Simulation summary

- adsorbed CHOH on the iridium (111) surface already bearing 1.9 methylcyclopentadienyl groups per square nanometer, simulation cell of 1.61 nm² in the surface plane: optB88-vdW//rev-vdW-DF2 (remark: the same calculation in rev-vdW-DF2 missed its lab check on clean surfaces; the clean surface's cell may differ in width) ΔE_ads relative to the clean surface (positive = weaker adsorption) 0.12 eV
- RuCp2 adsorbed on Ru(10-15) precovered with 8.9 CO per nm², 1.69 nm² cell: optB88-vdW//rev-vdW-DF2 (remark: the same calculation in rev-vdW-DF2 missed its lab check on clean surfaces; an adsorbate's ring lies on the surface, and has nearly left its metal; an adsorbed state may be short-lived) ΔE_ads relative to the clean surface (positive = weaker adsorption) 1.67 eV
- SiH₃ adsorbed on the Mo(110) surface with 2.3 preadsorbed acetylacetonate ligands per nm², 1.75 nm² cell, acac: acetylacetonate: r2SCAN+rVV10//rev-vdW-DF2 (remark: the same calculation in rev-vdW-DF2 missed its lab check on clean surfaces; the layer has a lower arrangement that the search missed; the clean surface's cell may differ in width) ΔE_ads relative to the clean surface (positive = weaker adsorption) 0.14 eV
- RhCl(PF₃)₂(ads) on CH₃-precovered Rh(211) with a CH₃ areal density of 7.9 × 10^14 cm⁻², simulation cell of 1.78 nm² in the surface plane: r2SCAN+rVV10//rev-vdW-DF2 (remark: the same calculation in rev-vdW-DF2 missed its lab check on clean surfaces; the layer rearranges into a higher form than its reference, and a lower one may exist; a pose with a barely broken bond is lower; an adsorbed state may be short-lived; a bond is so stretched that an adsorbate may be little more than its pieces; it may split as it lands; the search may have missed a lower arrangement of the layer; the slab's lower magnetic state isn't used) ΔE_ads relative to the clean surface (positive = weaker adsorption) 3.19 eV